PtCu5Au2 (I4/mmm) | r2SCAN | modulus of rigidity (G): 51.8 GPa | Young's modulus: 141 GPa | Poisson coefficient: 0.36 | mass density: 13.9 g/cm³ | incompressibility K: 171 GPa | A^U: 0.90
Rb2U3O8(TeO3)2 (#2) | r2SCAN | modulus of rigidity (G): 19.0 GPa | Young's modulus: 46.8 GPa | Poisson coefficient: 0.23 | mass density: 5.96 g/cm³ | incompressibility K: 22.1 GPa | A^U: 4.0
YHfZr2P4 (#10) | r2SCAN | modulus of rigidity (G): 78.5 GPa | Young's modulus: 196 GPa | Poisson coefficient: 0.25 | mass density: 6.19 g/cm³ | incompressibility K: 129 GPa | A^U: 1.2
CuHgSeBr (#51) | r2SCAN+rVV10 | modulus of rigidity (G): 11.0 GPa | Young's modulus: 30.1 GPa | Poisson coefficient: 0.37 | mass density: 6.92 g/cm³ | incompressibility K: 36.5 GPa | A^U: 0.39; vs experiment: CuHgSeBr (orthorhombic): density 6.9 g/cm³ (X-ray density from lattice parameters, X-ray diffraction)
TaCo2B4 (Immm) | r2SCAN | modulus of rigidity (G): 213 GPa | Young's modulus: 522 GPa | Poisson coefficient: 0.22 | mass density: 9.72 g/cm³ | incompressibility K: 313 GPa | A^U: 0.04
AgAu4ZnAl2 (#166) | r2SCAN | modulus of rigidity (G): 19.7 GPa | Young's modulus: 56.5 GPa | Poisson coefficient: 0.43 | mass density: 13 g/cm³ | incompressibility K: 134 GPa | A^U: 9.2
CaCo2GeAs (#107) | r2SCAN | modulus of rigidity (G): 62.2 GPa | Young's modulus: 152 GPa | Poisson coefficient: 0.22 | mass density: 6.28 g/cm³ | incompressibility K: 90.6 GPa | A^U: 0.22
CaCo2Ga (#166) | r2SCAN | modulus of rigidity (G): 34.3 GPa | Young's modulus: 89.7 GPa | Poisson coefficient: 0.31 | mass density: 5.02 g/cm³ | incompressibility K: 72.1 GPa | A^U: 6.0
Mg2Ni3Sn (#194) | r2SCAN | modulus of rigidity (G): 53.0 GPa | Young's modulus: 138 GPa | Poisson coefficient: 0.30 | mass density: 6.40 g/cm³ | incompressibility K: 117 GPa | A^U: 0.40
Ca2ZnAsN (P21/m) | r2SCAN | modulus of rigidity (G): 41.6 GPa | Young's modulus: 103 GPa | Poisson coefficient: 0.24 | mass density: 3.98 g/cm³ | incompressibility K: 63.4 GPa | A^U: 0.38
CaTi2O5 (Pmmn) | r2SCAN | modulus of rigidity (G): 47.3 GPa | Young's modulus: 117 GPa | Poisson coefficient: 0.23 | mass density: 3.49 g/cm³ | incompressibility K: 58.6 GPa | A^U: 1.9
PuCoC2 (#38) | r2SCAN | modulus of rigidity (G): 97.3 GPa | Young's modulus: 244 GPa | Poisson coefficient: 0.26 | mass density: 11 g/cm³ | incompressibility K: 159 GPa | A^U: 0.50